[r2SCAN meta-GGA] interstitially incorporated O2 molecule in underdense amorphous InGaZnO4 (density 5.53 g cm⁻³), site beside a cavity, triplet O2 when q = 0, no metal–O bond at either end (remark: a learned potential made the glass; not checked against measurements, and a related check on crystals missed; one site in one model; includes a lasting rearrangement of the glass; in a larger cell the conduction band may take its electrons): transition level below conduction band (-1/-2) = -0.07 eV